First-principles data

Q: What does r²SCAN+U give for tetragonal Cl2 La1 O2 U1 in P4mm (at 600 K)?
A: The frequency below which heat is carried (50%) is 67 cm-1 and the frequency below which heat is carried (90%) is 363 cm-1.

Q: What does r2SCAN give for tetragonal intermetallic NiIr$_{8}$ in I4/mmm?
A: The superconducting gap is 0.14 meV, the London penetration depth is 39 nm, the coherence length is 460 nm, the Sommerfeld coefficient with phonon enhancement is 32 mJ/(K² mol of formula units), the states of both spins at Fermi level is 1.03 per eV per atom and the plasma energy is 6.2 eV.

Q: What does r²SCAN with spin–orbit coupling give for Ag2InGaTe4 in I-42m (remark: The undoped crystal's own electrons and holes change the coefficient by 10 μV/K or more up to 10¹⁸ per cm³ at 300 K, up to 10¹⁹ at 600 K and up to 10²⁰ at 900 K, and the second set's often at heavier doping and lower temperature too. Those values, of which some even have their sign reversed, hang on the gap, and on giving electrons and holes the same relaxation time. r2SCAN usually makes a gap too narrow. HSE06 gives these bands a gap of 0.43 eV)?
A: The undoped Seebeck coefficient (a, 300 K) is -106 μV/K, the undoped Seebeck coefficient (a, 600 K) is -115 μV/K, the undoped Seebeck coefficient (a, 900 K) is -114 μV/K, the undoped Seebeck coefficient (c, 300 K) is -109 μV/K, the undoped Seebeck coefficient (c, 600 K) is -106 μV/K and the undoped Seebeck coefficient (c, 900 K) is -97 μV/K.

Q: What does r²SCAN with spin–orbit coupling give for electrons in the conduction band of ZrNiSn half-Heusler (remark: The undoped crystal's own electrons and holes change the coefficient by 10 μV/K or more up to 10¹⁸ per cm³ at 600 K and up to 10¹⁹ at 900 K, and the second set's often at heavier doping and lower temperature too. Those values hang on the gap, and on giving electrons and holes the same relaxation time. HSE06 gives these bands a gap of 0.58 eV)?
A: The Seebeck coefficient at 900 K (doping 1e+18 per cm³) is -137 μV/K, the Seebeck coefficient at 900 K (doping 1e+19 per cm³) is -291 μV/K, the Seebeck coefficient at 900 K (doping 1e+20 per cm³) is -304 μV/K and the Seebeck coefficient at 900 K (doping 1e+21 per cm³) is -132 μV/K.

Q: What does r2SCAN give for orthorhombic P1 Rh1 S1 in Pca2$_{1}$?
A: The formation energy is -0.87 eV/atom.

Task: estimate the HSE06 result for rhombohedral O8 Pb1 Rb2 Se2 in R-3m.
Answer: electronic permittivity 2.96, refractive index 1.72, birefringence 0.080, reflectance below the gap 0.070 and electronic polarisability 20.0 Å³ per formula unit

Q: What does r2SCAN give for tetragonal LaRuSi (lanthanum ruthenium silicide) in P4/nmm?
A: The plasma energy is 3.5 eV, the root mean square Fermi speed is 0.37 ×10⁶ m/s, the states of both spins at Fermi level is 0.77 per eV per atom, the electron phonon coupling lambda is 0.51, the transport electron phonon coupling is 0.59 and the phonon energy below which half of the transport coupling lies is 12 meV.

Task: estimate the r²SCAN with spin–orbit coupling result for electrons in the conduction band of orthorhombic Ag2 Cd1 Ge1 Se2 Te2 in Fmm2 (remark: The undoped crystal's own electrons and holes change the coefficient by 10 μV/K or more up to 10¹⁸ per cm³ at 300 K, up to 10¹⁹ at 600 K and up to 10¹⁹ at 900 K, and the second set's often at heavier doping and lower temperature too. Those values hang on the gap, and on giving electrons and holes the same relaxation time. r2SCAN usually makes a gap too narrow. HSE06 gives these bands a gap of 0.41 eV).
Answer: Seebeck coefficient at 900 K (doping 1e+18 per cm³) -44 μV/K, Seebeck coefficient at 900 K (doping 1e+19 per cm³) -76 μV/K and Seebeck coefficient at 900 K (doping 1e+20 per cm³) -127 μV/K

Q: What does r2SCAN give for hexagonal La2O2S in P-3m1 (at 600 K)?
A: The median free path (heat carriers) is 33 nm, the median speed (heat carriers) is 2.8 km/s and the median lifetime (heat carriers) is 11 ps.

Q: What does r2SCAN give for the Pt 4f core level of PtTe2 in P-3m1 (reference: platinum, in space group 225)?
A: The binding energy from the Fermi level is 72.43 eV, the binding energy shift is 1.36 eV, the initial state part of the shift is 0.89 eV and the screening part of the shift is 0.48 eV.

Task: estimate the r²SCAN+U and HSE06 result for orthorhombic MnGaO$_{3}$ (manganese gallium oxide) in Cmcm.
Answer: strongest infrared line 450 cm-1, strongest infrared line's intensity 1352 km/mol, total infrared intensity 3558 km/mol and highest polar longitudinal frequency 759 cm-1

Q: What does r2SCAN give for tetragonal Cu1 Dy1 O1 Se1 in P4/nmm?
A: The rms displacement at 298 K (Dy, c) is 0.081 Å, the rms displacement at 298 K (Dy, perpendicular to c) is 0.070 Å, the rms displacement at 298 K (Cu, c) is 0.142 Å, the rms displacement at 298 K (Cu, perpendicular to c) is 0.142 Å, the rms displacement at 298 K (O, c) is 0.091 Å and the rms displacement at 298 K (O, perpendicular to c) is 0.071 Å.

Q: What does r²SCAN+rVV10 and r²SCAN give for monoclinic Tl$_{3}$Cu$_{3}$Ta$_{2}$S$_{8}$ (thallium copper tantalum sulfide) in C2 (remark: signs depend on the cell's orientation)?
A: The piezoelectric stress coefficient (e34) is -0.06 C/m² and the piezoelectric stress coefficient (e36) is 0.05 C/m².

Q: What does r²SCAN+rVV10 give for monoclinic CaCuVTe$_{3}$ (calcium copper vanadium telluride) in P2$_{1}$/m (at 300 K)?
A: The median speed (heat carriers along the worst direction) is 1.5 km/s and the median lifetime (heat carriers along the worst direction) is 16 ps.

Task: estimate the r²SCAN with spin–orbit coupling result for orthorhombic BaCa$_{2}$PdO$_{5}$ (barium calcium palladium oxide) in Immm (remark: The undoped crystal's own electrons and holes change the coefficient by 10 μV/K or more up to 10²⁰ per cm³ at 300 K, up to 10²¹ at 600 K and up to 10²¹ at 900 K, and the second set's often at heavier doping and lower temperature too. Those values, of which some even have their sign reversed, hang on the overlap, and on giving electrons and holes the same relaxation time. r2SCAN can close a real gap. HSE06 gives these bands a gap of 1.29 eV).
Answer: undoped conductivity over relaxation time (300 K) 5.0 ×10¹⁸ per Ω m s, undoped conductivity over relaxation time (600 K) 14 ×10¹⁸ per Ω m s and undoped conductivity over relaxation time (900 K) 25 ×10¹⁸ per Ω m s

Q: What does r2SCAN give for β-Sr2SiO4 in P21/c?
A: The band edge's slope at 300 K (valence edge at a fixed lattice) is 0.83 meV/K, the band edge's zero point shift (valence edge at a fixed lattice) is 389 meV and the band edge's shift at 300 K (valence edge at a fixed lattice) is 537 meV.